DFT results

## monoclinic CaSr2Ba2O5 in Cm, No. 8
HSEsol+SOC results
computed energy gap: 3.66 eV

## cubic Fe in Fm-3m, No. 225, at a pressure of 5 GPa
TPSS results
remark: doubtful
computed energy gap: 0.00 eV
measured: Fe (Im-3m) at ambient pressure: band gap 0 eV (a metal, no gap)

## cubic NbV in Fd-3m, No. 227
HSE06 results
computed energy gap: 0.00 eV

## monoclinic ZrLi2RbCsSe4 in P2, No. 3
r2SCAN results
computed energy gap: 2.90 eV

## rhombohedral CoNa2O2 in R-3m, No. 166
r2SCAN results
computed energy gap: 0.00 eV

## tetragonal Cu2NiW in P4mm, No. 99
HISS results
computed energy gap: 0.00 eV

## barytocalcite CaBaC2O6
B1WC results
computed energy gap: 6.46 eV

## orthorhombic Zn2SnMgO4 in Pmm2, No. 25
HSE06 results
computed energy gap: 0.17 eV

## orthorhombic AgNa2As in Cmcm, No. 63
GW (G0W0@r2SCAN) results
computed energy gap: 1.07 eV

## trigonal RhIrBaO6 in P312, No. 149, uniaxial strain ∥ [0001]: +0.5%
HSE06 results
remark: doubtful
computed energy gap: 0.48 eV

## orthorhombic TaHfNbC3 in Imm2, No. 44, constrained to the VHfTaC3 lattice
HSEsol results
computed energy gap: 0.00 eV

## cubic spinel Zn2GeO4
r2SCAN results
computed energy gap: 2.21 eV
measured: Zn2GeO4 (willemite, R-3): band gap 4.6 eV

## rhombohedral GaAuNiSr in R3m, No. 160
HSE06 results
computed energy gap: 0.00 eV

## Y3ScS4 in Pm-3m
revTPSS results
computed energy gap: 0.00 eV

## LaScOs in P4/nmm
HSE12 results
computed energy gap: 0.00 eV

## rhombohedral Pb4ZnS2Te3 in R3m, No. 160
HSE12 results
computed energy gap: 0.93 eV